Simulation summary

- Sc7NiCl12 (R-3): optPBE-vdW largest on-site spin moment 0.504 μ_B
- Gd3BiO7 (Cmcm): DFT-PBEsol largest on-site spin moment 6.880 μ_B